r2SCAN predicts that BaHfF6 (R-3m) has a volume of 15.4 A^3/atom.
r2SCAN gives Ag3Au4Al (P4/mmm) a volume of 17.1 A^3/atom.